First-principles data

## a-HfO2 with a surface OH coverage of 6.7 per nm², reaction O-H* + Hf(NEtMe)4 → O-Hf(NEtMe)3* + HNEtMe (Hf(NEtMe)4 = tetrakis(ethylmethylamido)hafnium), 1.19 nm² supercell, gas pressure 10 Pa
transition-state theory on optB88-vdW//r2SCAN+rVV10 results
remark: r2SCAN+rVV10 missed its lab check on sticking probabilities; an upper limit; one patch of a glass that a learned potential made
log10 of the reaction probability per collision (250 °C): 0.0